DFT results

At the r²SCAN level, BaMgRu2O8 in P-3 shows an E above hull of 95 meV atom⁻¹, an atomisation energy per atom of 4.91 eV/atom and a theoretical density of 4.39 g/cm³.
At the r²SCAN level, Cs4Hg3F10 in I4/mmm shows a volume per atom of 20.5 Å^3/atom.
According to r²SCAN, Na2(OH)Cl in P21/m has a shortest O–H bond length of 0.96 Å, a shortest Na–O bond length of 2.24 Å and a shortest H–Cl bond length of 2.70 Å.
At the r²SCAN level, GdPb3 in Pm-3m shows a ħω_p (intraband, unscreened) of 6.11 eV, a lowest bare plasma energy over all polarisations of 6.05 eV, an energy of the lowest plasmon mode of 13.06 eV, a quasi-static Q_LSPR (−ε_1/ε_2) at 633 nm of 0.82, a total solar absorptance of an opaque surface of 26 % and a daylight transmission at 10 nm thickness of 20 %.
According to r²SCAN+rVV10 shifted to the HSE06 gap, Rb3Fe2Se4 in Pnma has a refractive index for 589 nm light polarised parallel to the a-axis of 2.24, an index of refraction along b at a wavelength of 589 nm of 2.65 and a RI at 589 nm (along c) of 2.24.
At the r²SCAN+U level, SrTi3(BO3)4 in C2 shows a magnetic moment of 0.00 μB/atom.
According to r²SCAN, TaVGe in Pnma has an abs(C_Q) for V of 4.08 MHz, a highest pure quadrupole resonance frequency of vanadium of 0.855 MHz, an electric field gradient V_zz at Ge of -3.10 ×10²¹ V/m², a germanium electric field gradient (EFG) asymmetry parameter of 0.30, an abs(C_Q) for Ge of 14.7 MHz and a highest pure quadrupole resonance frequency of germanium of 2.43 MHz.
According to r²SCAN+rVV10, Ba2Zn3Bi4 in Cmce has an occupation n_5p per Ba atom of 6.0, a barycentre of the filled part of the Ba 5p band referenced to the Fermi energy of -13.66 eV, an occupation n_3d per Zn atom of 10, a barycentre of the filled part of the Zn 3d band referenced to the Fermi energy of -7.26 eV, an occupation n_6s per Bi atom of 1.9 and a barycentre of the filled part of the Bi 6s band referenced to the Fermi energy of -10.65 eV.